Q: What does DFT-r2SCAN give for SiSeS (space group P21/c)?
A: The volume is 26.8 Å³ per atom.

Q: What does r²SCAN, from the Fermi surface give for Al8Mn4Tm (space group I4/mmm)?
A: The mean plasma frequency is 2.61 eV.

Task: estimate the DFT-r2SCAN result for Pt4Si (space group P4/nmm).
Answer: shear modulus 72 GPa and Young's modulus 198 GPa

Task: estimate the DFT (LDA) result for NiAs-type PdTe.
Answer: density 9.46 g/cm³, energy above competing phases 4 meV/atom and states at Fermi level 0.51 per eV per atom
In experiments on it, the density is 9.18 g/cm³ (kotulskite, nickeline type).

Q: What does r²SCAN+D4 give for MoTeSe (space group P-3m1)?
A: The shear modulus is 30 GPa and the Young's modulus is 72 GPa.

Q: What does DFT-HSE06 give for ZnO (space group F-43m)?
A: The formation energy is -1.53 eV per atom.
Measurements on ZnO (P63mc) find a formation enthalpy of -83.17 kcal/mol (powder, 298 K, inactive, BET 0.5 m2/g).

Q: What does the study of adsorption in HSE06 (starting from r²SCAN's structures) give for the (111) surface of Sc2Ti2O7 (space group C2/m)?
A: The adsorption energy of OH by HSE06 is 1.66 eV.

Task: estimate the DFT-r2SCAN result for Lu2ScNi9 (space group R3m).
Answer: spin polarisation of the current, negative for the minority spin 3 %, lowest plasma frequency of any direction 2.48 eV, highest plasma frequency of any direction 3.14 eV, resistivity times mean free path 15.9 10⁻¹⁶ Ω m², resistivity times mean free path, along the best axis 14.7 10⁻¹⁶ Ω m² and resistivity times mean free path, along the worst axis 19.1 10⁻¹⁶ Ω m²

Task: estimate the DFT-r2SCAN result for the (211) surface plane of Ga2ScTh2 (space group P4/mbm).
Answer: work function 3.40 eV

Q: What does DFT-r2SCAN give for Ir8NbAs23 (space group Pm) (NM calculation)?
A: The density is 8.93 g/cm³ and the cohesive energy is 4.48 eV/atom.

Task: estimate the r²SCAN+rVV10 result for ordered Ga0.875Al0.125Bi (space group F-43m).
Answer: shear modulus 24 GPa and Young's modulus 62 GPa

Q: What does DFT-r2SCAN give for Ag2P3O9 (space group P63/mcm)?
A: The volume is 13.2 Å³ per atom.

Q: What does DFT-r2SCAN give for RbZn2Sb2 (space group I4/mmm)?
A: The density is 5.27 g/cm³, the energy above competing phases is -3 meV/atom, the cohesive energy is 2.10 eV/atom and the states at Fermi level is 0.21 per eV per atom.

Task: estimate the rev-vdW-DF2 result for Hf3Se2 (space group I4/mmm).
Answer: density 10.99 g/cm³, energy above competing phases 39 meV/atom and states at Fermi level 0.34 per eV per atom

Task: estimate the the study of doping limits (r²SCAN, against HSE06's band edges) result for thortveitite-type Lu2Si2O7.
Answer: n-type doping limit below the conduction-band bottom 0.75 eV and p-type doping limit above the valence-band top 1.46 eV

Task: estimate the DFT-r2SCAN result for ScBiTe3 (space group R3m).
Answer: density 6.33 g/cm³, energy above competing phases 26 meV/atom and cohesive energy 3.46 eV/atom